Computed values

Q: What does GGA-PBEsol give for indium telluride (In₂Te) [No. 71]?
A: The V/N is 33.1 Å³ per atom.

Q: What does r²SCAN give for intermetallic LiPt₂Be [No. 225]?
A: The V/N is 11.6 Å³ per atom.